DFT results

- o-ZrO2 (Pca2₁, polar) with 6.25% of O sites vacant and uncompensated, stress-free Zr32O60 cell, monodomain, 1 = long axis, 3 = polarization direction with fluorite as the nonpolar reference: r2SCAN+rVV10 (remark: not checked against measurements) piezoelectric coefficient e33 -2.48 C/m2, piezoelectric coefficient e31 -1.33 C/m2, piezoelectric coefficient e32 -1.76 C/m2, piezoelectric coefficient e15 -0.19 C/m2, piezoelectric coefficient e24 0.68 C/m2
- wurtzite-structure ZnO with 8.33% of its cation sites occupied by Be, single-domain (0001) epitaxial film, -2% biaxial strain, alloy modeled by one Zn44Be4O48 SQS: r2SCAN meta-GGA (remark: not checked against measurements) piezoelectric coefficient e33 0.98 C/m2, piezoelectric coefficient e31 -0.77 C/m2, piezoelectric coefficient e15 -0.57 C/m2, e31,f -1.21 C/m2
- Sc-substituted polar orthorhombic Hf0.5Zr0.5O2 with Sc on 12.5% of cation sites and 3.12% of the O sites vacant to compensate it, mechanically free, single Hf14Zr14Sc4O62 SQS, monodomain, long axis as 1, polarization as 3, sign of P taken from the fluorite reference: HSE06 hybrid DFT (remark: not checked against measurements; functionals disagree widely) piezoelectric coefficient e33 -0.46 C/m2
- wurtzite-structure ZnO with 66.7% of its cation sites occupied by Mg, fully relaxed, single Mg32Zn16O48 SQS, single domain: DFT-LDA (remark: not checked against measurements) piezoelectric coefficient e33 1.70 C/m2, piezoelectric coefficient e31 -0.70 C/m2, piezoelectric coefficient e15 -0.46 C/m2, e31,f -1.80 C/m2
- wurtzite Al0.75Sc0.25N co-doped with Ca (8.33% of cation sites) and Ti (8.33% of cation sites), fully relaxed, single Al28Sc12Ti4Ca4N48 SQS, single domain: r2SCAN meta-GGA (remark: not checked against measurements) piezoelectric coefficient e33 2.29 C/m2, piezoelectric coefficient e31 -0.62 C/m2, piezoelectric coefficient e15 -0.24 C/m2, e31,f -2.01 C/m2
- In-substituted polar orthorhombic HfO2 with In on 18.8% of cation sites and 4.69% of the O sites vacant to compensate it, mechanically free, single Hf26In6O61 SQS, monodomain, long axis as 1, polarization as 3, sign of P taken from the fluorite reference: DFT-LDA (remark: not checked against measurements; the polar phase is strongly distorted; functionals disagree widely) piezoelectric coefficient e33 0.58 C/m2
- polar orthorhombic (Pca21) HfO2 with Gd on 6.25% of the cation sites and compensating vacancies on 1.56% of the O sites, (001) film at -2% biaxial strain, one quasi-random Hf30Gd2O63 cell, single domain, axis 1 the long one and 3 along the polarization as counted from fluorite: DFT (PBEsol) (remark: not checked against measurements) piezoelectric coefficient e33 -0.84 C/m2, piezoelectric coefficient e31 -0.71 C/m2, piezoelectric coefficient e32 -1.44 C/m2, piezoelectric coefficient e15 0.01 C/m2, piezoelectric coefficient e24 0.79 C/m2
- wurtzite-structure Al0.75Sc0.25N with 8.33% of its cation sites occupied by B, single-domain (0001) epitaxial film, -1% biaxial strain, alloy modeled by one Al32Sc12B4N48 SQS: r2SCAN+rVV10 (remark: not checked against measurements) piezoelectric coefficient e33 1.96 C/m2, piezoelectric coefficient e31 -0.62 C/m2, piezoelectric coefficient e15 -0.34 C/m2, e31,f -1.54 C/m2
- wurtzite AlN with Ca on 8.33% of the cation sites and Ti on 8.33% of the cation sites, (0001) film at -3% biaxial strain, one quasi-random Al40Ca4Ti4N48 cell, single domain: DFT (PBEsol) (remark: not checked against measurements) piezoelectric coefficient e33 1.12 C/m2, piezoelectric coefficient e31 -0.69 C/m2, piezoelectric coefficient e15 -0.57 C/m2, e31,f -1.09 C/m2
- wurtzite-structure AlN with 41.7% of its cation sites occupied by Sc, single-domain (0001) epitaxial film, -3% biaxial strain, alloy modeled by one Al28Sc20N48 SQS: r2SCAN+rVV10 (remark: not checked against measurements) piezoelectric coefficient e33 1.64 C/m2, piezoelectric coefficient e31 -0.77 C/m2, piezoelectric coefficient e15 -0.44 C/m2, e31,f -1.67 C/m2
- wurtzite GaN co-doped with Li (4.17% of cation sites) and Si (8.33% of cation sites), fully relaxed, single Ga42Si4Li2N48 SQS, single domain: DFT (PBEsol) (remark: not checked against measurements) piezoelectric coefficient e33 0.77 C/m2, piezoelectric coefficient e31 -0.41 C/m2, piezoelectric coefficient e15 -0.29 C/m2, e31,f -0.60 C/m2
- o-Hf0.25Zr0.75O2 (Pca2₁, polar) with 3.12% of O sites vacant and uncompensated, mechanically free, single Zr24Hf8O62 SQS, monodomain, long axis as 1, polarization as 3, sign of P taken from the fluorite reference: r2SCAN+rVV10 (remark: not checked against measurements) piezoelectric coefficient e33 -1.94 C/m2, piezoelectric coefficient e31 -1.48 C/m2, piezoelectric coefficient e32 -1.72 C/m2, piezoelectric coefficient e15 -0.23 C/m2, piezoelectric coefficient e24 0.69 C/m2
- wurtzite-structure Al0.75Sc0.25N with 16.7% of its cation sites occupied by Ga, single-domain (0001) epitaxial film, -3% biaxial strain, alloy modeled by one Al28Sc12Ga8N48 SQS: r2SCAN meta-GGA (remark: not checked against measurements) piezoelectric coefficient e33 1.14 C/m2, piezoelectric coefficient e31 -0.75 C/m2, piezoelectric coefficient e15 -0.49 C/m2, e31,f -1.20 C/m2
- polar orthorhombic (Pca21) ZrO2 with La on 6.25% of the cation sites, Gd on 6.25% of the cation sites and compensating vacancies on 3.12% of the O sites, stress-free, one quasi-random Zr28La2Gd2O62 cell, single domain, axis 1 the long one and 3 along the polarization as counted from fluorite: r2SCAN meta-GGA (remark: not checked against measurements; the polar phase is strongly distorted; functionals disagree widely) piezoelectric coefficient e33 -0.19 C/m2
- polar orthorhombic (Pca21) ZrO2 with Ti on 6.25% of the cation sites, stress-free, one quasi-random Zr30Ti2O64 cell, single domain, axis 1 the long one and 3 along the polarization as counted from fluorite: r2SCAN+rVV10 (remark: not checked against measurements) piezoelectric coefficient e33 -2.12 C/m2, piezoelectric coefficient e31 -2.80 C/m2, piezoelectric coefficient e32 -2.52 C/m2, piezoelectric coefficient e15 -0.47 C/m2, piezoelectric coefficient e24 0.67 C/m2
- polar orthorhombic (Pca21) Hf0.5Zr0.5O2 with Ti on 6.25% of the cation sites, (001) film at -2% biaxial strain, one quasi-random Hf15Zr15Ti2O64 cell, single domain, axis 1 the long one and 3 along the polarization as counted from fluorite: r2SCAN meta-GGA (remark: not checked against measurements) piezoelectric coefficient e33 -0.75 C/m2, piezoelectric coefficient e31 -1.43 C/m2, piezoelectric coefficient e32 -1.89 C/m2, piezoelectric coefficient e15 -0.18 C/m2, piezoelectric coefficient e24 0.87 C/m2
- Al-substituted polar orthorhombic HfO2 with Al on 6.25% of cation sites and 1.56% of the O sites vacant to compensate it, biaxially strained (-1%) (111) film, one Hf30Al2O63 special quasi-random supercell, monodomain state, direction 1 the long axis and direction 3 the polar axis, with P measured from fluorite: r2SCAN+rVV10 (remark: not checked against measurements) piezoelectric coefficient e33 -1.62 C/m2, piezoelectric coefficient e31 -1.50 C/m2, piezoelectric coefficient e32 -1.70 C/m2, piezoelectric coefficient e15 -0.25 C/m2, piezoelectric coefficient e24 0.79 C/m2
- wurtzite AlN co-doped with Zn (8.33% of cation sites) and Ti (8.33% of cation sites), single-domain (0001) epitaxial film, -3% biaxial strain, alloy modeled by one Al40Zn4Ti4N48 SQS: r2SCAN meta-GGA (remark: not checked against measurements) piezoelectric coefficient e33 1.04 C/m2, piezoelectric coefficient e31 -0.74 C/m2, piezoelectric coefficient e15 -0.46 C/m2, e31,f -1.05 C/m2
- polar orthorhombic (Pca21) HfO2 with Ba on 6.25% of the cation sites and Mo on 6.25% of the cation sites, stress-free, one quasi-random Hf28Ba2Mo2O64 cell, single domain, axis 1 the long one and 3 along the polarization as counted from fluorite: DFT-LDA (remark: not checked against measurements) piezoelectric coefficient e33 -1.97 C/m2, piezoelectric coefficient e31 -2.16 C/m2, piezoelectric coefficient e32 -1.41 C/m2, piezoelectric coefficient e15 -0.19 C/m2, piezoelectric coefficient e24 0.83 C/m2
- Sr-substituted polar orthorhombic HfO2 with Sr on 3.12% of cation sites and 1.56% of the O sites vacant to compensate it, biaxially strained (-1%) (111) film, one Hf31SrO63 special quasi-random supercell, monodomain state, direction 1 the long axis and direction 3 the polar axis, with P measured from fluorite: r2SCAN+rVV10 (remark: not checked against measurements) piezoelectric coefficient e33 -1.57 C/m2, piezoelectric coefficient e31 -1.30 C/m2, piezoelectric coefficient e32 -1.58 C/m2, piezoelectric coefficient e15 -0.18 C/m2, piezoelectric coefficient e24 0.57 C/m2
- noncentrosymmetric orthorhombic Pca2₁ polymorph of Hf0.5Zr0.5O2, biaxially strained (0%) (101) film, one Hf16Zr16O64 special quasi-random supercell, monodomain state, direction 1 the long axis and direction 3 the polar axis, with P measured from fluorite: r2SCAN+rVV10 (remark: not checked against measurements) piezoelectric coefficient e33 -1.52 C/m2, piezoelectric coefficient e31 -1.60 C/m2, piezoelectric coefficient e32 -1.65 C/m2, piezoelectric coefficient e15 -0.24 C/m2, piezoelectric coefficient e24 0.68 C/m2
- wurtzite-type AlN substituted with beryllium on 6.25% of the cation sites and compensating nitrogen vacancies on 2.08% of the nitrogen sites, fully relaxed, single Al45Be3N47 SQS, single domain: DFT (PBEsol) (remark: not checked against measurements) piezoelectric coefficient e33 1.61 C/m2, piezoelectric coefficient e31 -0.58 C/m2, piezoelectric coefficient e15 -0.31 C/m2, e31,f -1.09 C/m2
- polar orthorhombic (Pca2_1) ZrO2, La on 12.5% of cation sites, Si on 6.25% of cation sites, compensating O vacancies on 3.12% of O sites, mechanically free, single Zr26La4Si2O62 SQS, monodomain, long axis as 1, polarization as 3, sign of P taken from the fluorite reference: r2SCAN+rVV10 (remark: not checked against measurements; the polar phase is strongly distorted; functionals disagree widely) piezoelectric coefficient e33 -1.12 C/m2
- wurtzite-structure Al0.75Sc0.25N with 8.33% of its cation sites occupied by Ga, single-domain (0001) epitaxial film, -2% biaxial strain, alloy modeled by one Al32Sc12Ga4N48 SQS: DFT (PBEsol) (remark: not checked against measurements) piezoelectric coefficient e33 1.60 C/m2, piezoelectric coefficient e31 -0.76 C/m2, piezoelectric coefficient e15 -0.43 C/m2, e31,f -1.49 C/m2
- polar orthorhombic (Pca21) HfO2 with La on 12.5% of the cation sites, Ce on 6.25% of the cation sites and compensating vacancies on 3.12% of the O sites, stress-free, one quasi-random Hf26La4Ce2O62 cell, single domain, axis 1 the long one and 3 along the polarization as counted from fluorite: HSE06 hybrid DFT (remark: not checked against measurements; the polar phase is strongly distorted) piezoelectric coefficient e33 -0.95 C/m2, piezoelectric coefficient e31 -1.38 C/m2, piezoelectric coefficient e32 -0.98 C/m2, piezoelectric coefficient e15 0.03 C/m2, piezoelectric coefficient e24 0.37 C/m2
- wurtzite AlN co-doped with Ca (8.33% of cation sites) and Si (8.33% of cation sites), single-domain (0001) epitaxial film, +1% biaxial strain, alloy modeled by one Al40Ca4Si4N48 SQS: DFT (PBEsol) (remark: not checked against measurements) piezoelectric coefficient e33 1.80 C/m2, piezoelectric coefficient e31 -0.52 C/m2, piezoelectric coefficient e15 -0.32 C/m2, e31,f -1.21 C/m2
- wurtzite AlN co-doped with Mg (16.7% of cation sites) and Si (16.7% of cation sites), single-domain (0001) epitaxial film, -3% biaxial strain, alloy modeled by one Al32Mg8Si8N48 SQS: DFT-LDA (remark: not checked against measurements) piezoelectric coefficient e33 1.05 C/m2, piezoelectric coefficient e31 -0.82 C/m2, piezoelectric coefficient e15 -0.59 C/m2, e31,f -1.10 C/m2
- wurtzite Ga0.75Sc0.25N with In on 2.08% of the cation sites, stress-free, one quasi-random Ga35Sc12InN48 cell, single domain: DFT (PBEsol) (remark: not checked against measurements) piezoelectric coefficient e33 1.47 C/m2, piezoelectric coefficient e31 -0.51 C/m2, piezoelectric coefficient e15 -0.27 C/m2, e31,f -1.17 C/m2
- Pca2_1 Hf0.5Zr0.5O2:Sn with 6.25% Sn on the cation sublattice and 1.56% uncompensated O vacancies on the O sublattice, mechanically free, single Hf15Zr15Sn2O63 SQS, monodomain, long axis as 1, polarization as 3, sign of P taken from the fluorite reference: HSE06 hybrid DFT (remark: not checked against measurements) piezoelectric coefficient e33 -1.39 C/m2, piezoelectric coefficient e31 -2.45 C/m2, piezoelectric coefficient e32 -1.76 C/m2, piezoelectric coefficient e15 -0.42 C/m2, piezoelectric coefficient e24 0.53 C/m2
- wurtzite-structure Al0.75Sc0.25N with 4.17% of its cation sites occupied by Gd, fully relaxed, single Al34Sc12Gd2N48 SQS, single domain: DFT (PBEsol) (remark: not checked against measurements) piezoelectric coefficient e33 2.32 C/m2, piezoelectric coefficient e31 -0.73 C/m2, piezoelectric coefficient e15 -0.31 C/m2, e31,f -2.07 C/m2
- wurtzite AlN co-doped with Zn (8.33% of cation sites) and V (4.17% of cation sites), fully relaxed, single Al42Zn4V2N48 SQS, single domain: DFT (PBEsol) (remark: not checked against measurements) piezoelectric coefficient e33 1.50 C/m2, piezoelectric coefficient e31 -0.59 C/m2, piezoelectric coefficient e15 -0.31 C/m2, e31,f -1.08 C/m2
- wurtzite-structure GaN with 33.3% of its cation sites occupied by Y, single-domain (0001) epitaxial film, 0% biaxial strain, alloy modeled by one Ga32Y16N48 SQS: r2SCAN+rVV10 (remark: not checked against measurements) piezoelectric coefficient e33 1.88 C/m2, piezoelectric coefficient e31 -0.71 C/m2, piezoelectric coefficient e15 -0.39 C/m2, e31,f -1.74 C/m2